When a Cl atom occupying an O lattice site (Cl_{O}) (site 4 of 4) in monoclinic O8 P2 Sr1 Ti1 (C2/c) (3.12% Cl doping) is calculated with r2SCAN+rVV10, the net spin magnetic moment per cell is 1 μB and the maximum local spin moment is 0.400 μB.
When Bi substituting for Sn in D019 Ti3Sn (P63/mmc) (1 in 6) is calculated with r2SCAN+SOC, the substitution energy is 0.91 eV.